With DFT-r2SCAN, we obtain for Au5ZnIn [Cmcm] a lightness (L*) of 88, a CIELAB a* of 0.00, a color parameter b* of 4 and a CIELAB chroma C* of 4. With DFT-r2SCAN, we obtain for Ti2MoGe2 [P4/mbm] a lightness (L*) of 76, a CIELAB a* of 0.00, a color parameter b* of -2 and a CIELAB chroma C* of 2. Calculations on B2 DyAl with DFT-r2SCAN yield a lightness (L*) of 84, a CIELAB a* of -3, a color parameter b* of 4 and a CIELAB chroma C* of 5. With DFT-r2SCAN, we obtain for TiMoZn6 [P4/mmm] a lightness (L*) of 72, a CIELAB a* of -2, a color parameter b* of -2 and a CIELAB chroma C* of 3. Calculations on Cr2AsSe [P-6m2] with DFT-r2SCAN yield a lightness (L*) of 65, a CIELAB a* of -2, a color parameter b* of 0.00 and a CIELAB chroma C* of 2. With DFT-r2SCAN, we obtain for Sc2Pd2Au [P4/mbm] a lightness (L*) of 72, a CIELAB a* of 3, a color parameter b* of 1 and a CIELAB chroma C* of 4. With DFT-r2SCAN, we obtain for Zr3PdGa3 [C2/m] a lightness (L*) of 74, a CIELAB a* of 2, a color parameter b* of 4 and a CIELAB chroma C* of 4. With DFT-r2SCAN, we obtain for ScMg2Pt [F-43m] a lightness (L*) of 72, a CIELAB a* of -7, a color parameter b* of 1 and a CIELAB chroma C* of 7. Calculations on YCo2Al9 [P6/mmm] with DFT-r2SCAN yield a lightness (L*) of 82, a CIELAB a* of -1, a color parameter b* of 4 and a CIELAB chroma C* of 4. Calculations on La3Pd4Si2 [C2/m] with DFT-r2SCAN yield a lightness (L*) of 75, a CIELAB a* of 7, a color parameter b* of 4 and a CIELAB chroma C* of 8. Calculations on Ca2Pt7Al12 [P-6] with DFT-r2SCAN yield a lightness (L*) of 79, a CIELAB a* of 1, a color parameter b* of 7 and a CIELAB chroma C* of 7. With DFT-r2SCAN, we obtain for Y2Ni3Ga6 [P-62m] a lightness (L*) of 73, a CIELAB a* of 11, a color parameter b* of 0.00 and a CIELAB chroma C* of 11. With DFT-r2SCAN, we obtain for BaAu2In2 [C2/m] a lightness (L*) of 80, a CIELAB a* of 2, a color parameter b* of 3 and a CIELAB chroma C* of 4. Calculations on CaZrPt2Ga2 [P-3m1] with DFT-r2SCAN yield a lightness (L*) of 71, a CIELAB a* of 1, a color parameter b* of -7 and a CIELAB chroma C* of 8. Calculations on Y4Ni3Au [Pmm2] with DFT-r2SCAN yield a lightness (L*) of 80, a CIELAB a* of -1, a color parameter b* of 3 and a CIELAB chroma C* of 3. Calculations on Sc4Rh2CuAg [R-3m] with DFT-r2SCAN yield a lightness (L*) of 70, a CIELAB a* of 4, a color parameter b* of 11 and a CIELAB chroma C* of 12. With r²SCAN+rVV10, we obtain for LiPb2Br6 [Pnnm] a lightness (L*) of 42, a CIELAB a* of 2, a color parameter b* of -1 and a CIELAB chroma C* of 2. With DFT-r2SCAN, we obtain for HfZr3N [Cm] a lightness (L*) of 79, a CIELAB a* of 0.00, a color parameter b* of 0.00 and a CIELAB chroma C* of 0.00. With DFT-r2SCAN, we obtain for U6Ni [I4/mcm] a lightness (L*) of 86, a CIELAB a* of 1, a color parameter b* of 3 and a CIELAB chroma C* of 3. Calculations on FeNi2Pt [I-4m2] with DFT-r2SCAN yield a lightness (L*) of 85, a CIELAB a* of 0.00, a color parameter b* of 0.00 and a CIELAB chroma C* of 1. Calculations on Zr6CuSn2 [P-62m] with DFT-r2SCAN yield a lightness (L*) of 77, a CIELAB a* of -2, a color parameter b* of 10 and a CIELAB chroma C* of 10. With DFT-r2SCAN, we obtain for YZn2 [Fd-3m] a lightness (L*) of 83, a CIELAB a* of -3, a color parameter b* of 18 and a CIELAB chroma C* of 18. With DFT-r2SCAN, we obtain for ordered YAs0.5P0.5 [R-3m] a lightness (L*) of 66, a CIELAB a* of 2, a color parameter b* of 1 and a CIELAB chroma C* of 2. With DFT-r2SCAN, we obtain for LaZr2Zn [P4mm] a lightness (L*) of 82, a CIELAB a* of 3, a color parameter b* of 3 and a CIELAB chroma C* of 4. With DFT-r2SCAN, we obtain for YRhP [I41md] a lightness (L*) of 78, a CIELAB a* of -5, a color parameter b* of 5 and a CIELAB chroma C* of 7. With DFT-r2SCAN, we obtain for NiRh2Ir [P4mm] a lightness (L*) of 91, a CIELAB a* of 0.00, a color parameter b* of 3 and a CIELAB chroma C* of 3. With DFT-r2SCAN, we obtain for YAu2In [P63/mmc] a lightness (L*) of 74, a CIELAB a* of -2, a color parameter b* of 2 and a CIELAB chroma C* of 2. With DFT-r2SCAN, we obtain for Ba3SnSb2O9 [P-3m1] a lightness (L*) of 30, a CIELAB a* of 18, a color parameter b* of 10 and a CIELAB chroma C* of 20. With DFT-r2SCAN, we obtain for ScW4Mo5 [P4/mmm] a lightness (L*) of 82, a CIELAB a* of 1, a color parameter b* of 7 and a CIELAB chroma C* of 7. Calculations on LaYNiCu [Amm2] with DFT-r2SCAN yield a lightness (L*) of 79, a CIELAB a* of -1, a color parameter b* of 3 and a CIELAB chroma C* of 3. With DFT-r2SCAN, we obtain for Rh4Pt2In2B [I4/mmm] a lightness (L*) of 84, a CIELAB a* of -4, a color parameter b* of 4 and a CIELAB chroma C* of 6. With DFT-r2SCAN, we obtain for TiFe4Ga [F-43m] a lightness (L*) of 81, a CIELAB a* of 2, a color parameter b* of 3 and a CIELAB chroma C* of 4.